Simulation summary

At the PBE level, TaW<sub>2</sub>Mo<sub>2</sub>C<sub>5</sub> (space group P3m1) (P3m1 configuration, 17% heteroatomic pairs) (remark: doubtful: it includes the strain energy of another functional's geometry) shows a total energy with respect to the P3m1 configuration with 7% unlike-atom pairs of 0.072 meV atom⁻¹.
At the AM05+U level, CuGaSSe (space group Cc) (biaxial ε<sub>∥</sub> = -1.2%, (100) plane) shows a direction-averaged hole mass m<sub>h</sub> (harmonic mean) of 0.302 m_0, an energy difference ΔE with respect to the unstrained lattice of 2.701 meV atom⁻¹ and a mean biaxial stress (tension positive) of -1.785 GPa.